{"formula": "amorphous SiO2 with 4.1 OH per nm²", "case": "etch step (*O)3Si(OH) + H2O(g) → (*O)2Si(OH)2 + *OH (H2O breaking the Si-O back bond), at a site where one Si atom starts bonded to O at 1.60, O at 1.63, O at 1.64, O at 1.64 Å, 1.45 nm² cell", "xc": "rev-vdW-DF2//r2SCAN+rVV10", "remark": "not checked against measurements; one patch of a glass that a learned potential made; one site of one small amorphous model; the surface is metastable, as it has a lower form", "adsorption energy before reaction (negative if bound) [eV]": -0.58, "reaction energy (from the separated reactants to the product) [eV]": -0.82, "reaction energy (from the separated reactants to the product, at the best site found) [eV]": -1.11}
{"formula": "Ru(0001) with a terrace Cl coverage of 6.0 nm⁻²", "case": "etch step *RuOCl2 + *Cl → RuOCl3(g) (the Ru is an adatom, and takes Cl from the terrace), 1.01 nm² surface cell", "xc": "r2SCAN+rVV10", "remark": "a structure isn't fully relaxed", "zero-point correction to the activation barrier [eV]": -0.02}
{"formula": "a-Si3N4 surface bearing 4.3 NH2 groups and 4.3 NH groups per nm²", "case": "reaction N-H* + Ru(tmm)(CO)3 → N-Ru(CO)3(tmm·H)* (Ru(tmm)(CO)3 = tricarbonyl(trimethylenemethane)ruthenium) at a full inhibitor layer of methanesulfonic acid (bound by MeSO3H + NH2* → CH3SO3* + NH3; 3.4 per nm²), less one molecule per cell,, 1.16 nm² supercell", "xc": "HSE06-D3(BJ)//r2SCAN+rVV10", "remark": "not checked against measurements; its edge-sharing tetrahedra may be unusually reactive; one patch of a glass that a learned potential made; the slab has a lower form", "transition-state energy (relative to the separated reactants) [eV]": 1.31, "activation barrier (from the adsorbed state) [eV]": 2.02, "shift of the transition-state energy by the inhibitor (inhibited less uninhibited surface, each at its best site) [eV]": 0.96, "reaction energy (from the separated reactants to the adsorbed products) [eV]": 0.69}
{"formula": "diamond cubic Si", "sg": "Fd-3m", "case": "interstitial Ta, charge 0, spin 1/2, about C3v symmetry, nucleus: Si with 4 Si at 2.35 to 2.48 Å and 1 Ta at 2.73 Å, 2.73 Å from the atom with the most spin, mean of 3 alike", "xc": "HSE06", "remark": "sensitive to the k-mesh", "net spin on the atom (in its Voronoi cell) [electrons]": 0.074, "net s spin on the atom (in its PAW sphere) [electrons]": 0.001, "net p spin on the atom (in its PAW sphere) [electrons]": 0.027}
{"formula": "two-atom system of uncharged N and Xe in free space", "case": "lowest electronic state found, relative to the separated-atom limit", "xc": "scalar-relativistic ωB97M-V", "remark": "not checked against measurements", "interaction energy (0.5 Å apart) [eV]": 789.4, "interaction energy (0.6 Å apart) [eV]": 452.6, "interaction energy (0.7 Å apart) [eV]": 276.2, "interaction energy (0.8 Å apart) [eV]": 177.2, "interaction energy (0.9 Å apart) [eV]": 116.3, "interaction energy (1 Å apart) [eV]": 74.38}
{"formula": "amorphous InGaZnO4 (a-InGaZnO4)", "case": "O atom (bonded to 2 Ga and 1 Zn; 3.87 Å from the defect) at interstitial H (charge -1; as H on metal; nearest metals Zn at 1.7 Å, Zn at 1.7 Å, Ga at 2.8 Å, Zn at 3.4 Å and Ga at 3.5 Å)", "xc": "r2SCAN", "remark": "such values missed their lab check; a learned potential made the glass; usually not the lowest form at this charge; includes a lasting rearrangement of the glass", "quadrupole coupling C_Q of ¹⁷O [MHz]": 5.13, "field-gradient asymmetry η": 0.12}
{"formula": "NH3 on the bare tungsten (110) surface", "case": "coverage 0.88 × 10¹⁴ cm⁻², molecular state", "xc": "RPA@PBEsol//r2SCAN+rVV10", "remark": "not checked against measurements", "adsorption energy (negative if bound) [eV]": -1.17}
{"formula": "Ag2 Ca1 Ge2", "sg": "I4/mmm, tetragonal", "case": "(101) single crystal, transport along [010], fully diffuse surface scattering (p = 0)", "xc": "r2SCAN + a Boltzmann size-effect model", "remark": "not checked against measurements; its bulk resistivity comes from a calculation that missed its lab check", "square-wire resistivity at 295 K (5 nm wide) [μΩ cm]": 50.9, "square-wire resistivity at 295 K (10 nm wide) [μΩ cm]": 32.2, "square-wire resistivity at 295 K (20 nm wide) [μΩ cm]": 22.7}
{"formula": "a-HfO2 with an OH site density of 6.7 sites/nm²", "case": "reaction [C6H6N]* + Hf(OtBu)4 → OtBu* + [C6H6N]Hf(OtBu)3 (Hf(OtBu)4 = tetrakis(tert-butoxo)hafnium) at a full inhibitor layer of aniline (bound by aniline + OH* → C6H6N* + H2O; 4.2 per nm²), less one molecule per cell,, 1.19 nm² supercell", "xc": "HSE06-D3(BJ)//r2SCAN+rVV10", "remark": "not checked against measurements; an unconfirmed saddle; crowded by its periodic images; one patch of a glass that a learned potential made", "activation barrier (from the adsorbed state) [eV]": 2.14}
{"formula": "amorphous silicon nitride with 20 at.% incorporated H (SiN:H, simulated as Si44N62H26)", "case": "one CO2 molecule, most stable site in a single supercell, center 1.74 Å from the nearest unperturbed host atom, shortest guest–host distance d(O–H) = 1.97 Å", "xc": "r2SCAN on r2SCAN+rVV10 geometries", "remark": "not checked against measurements; the glass is a bond-switching model; for the intact gas, which may also react with the glass", "solution energy (from the free gas, negative if bound) [eV]": 0.78}
{"formula": "O-transfer step from adsorbed OSiO to the Mo(321) surface, OSiO* → SiO* + O*", "xc": "r2SCAN+rVV10//rev-vdW-DF2", "remark": "not checked against measurements", "reaction energy (each species adsorbed separately) [eV]": -0.87}
{"formula": "aniline on the clean Ir(111) surface", "case": "coverage 0.98 × 10¹⁴ cm⁻², molecular state", "xc": "rev-vdW-DF2", "shortest bond from adsorbate C to surface Ir [Å]": 2.16}